When ordered Hf0.75Zr0.25As (space group P3m1) is calculated with r2SCAN, the states at the Fermi level is 0.30 per eV per atom. When SnRhNiLaAs (space group P4/nmm) is calculated with r2SCAN, the states at the Fermi level is 0.57 per eV per atom. When RhCuLa2O6 (space group P21/m) is calculated with r²SCAN+U, the states at the Fermi level is 0.19 per eV per atom. We ran r2SCAN on PtMg2Si2 (space group C2/m) and found that its states at the Fermi level is 0.25 per eV per atom. We ran r2SCAN on TiVMoCo (space group P4mm) and found that its states at the Fermi level is 0.72 per eV per atom. When OsGdB4 (space group Pbam) is calculated with r2SCAN, the states at the Fermi level is 0.14 per eV per atom. We ran r2SCAN on MgB (space group R-3m) and found that its states at the Fermi level is 0.22 per eV per atom. When InAu6Y2 (space group C2/m) is calculated with r2SCAN, the states at the Fermi level is 0.34 per eV per atom. We ran r2SCAN on AcAsO (space group Cmcm) and found that its states at the Fermi level is 0.18 per eV per atom. When Cu2Pd5La5 (space group C2/m) is calculated with r2SCAN, the states at the Fermi level is 0.61 per eV per atom. When CuPd14Ni (space group Amm2) is calculated with r2SCAN, the states at the Fermi level is 1.01 per eV per atom. When Mn12O5F19 (space group P1) is calculated with r²SCAN+U, the states at the Fermi level is 0.13 per eV per atom.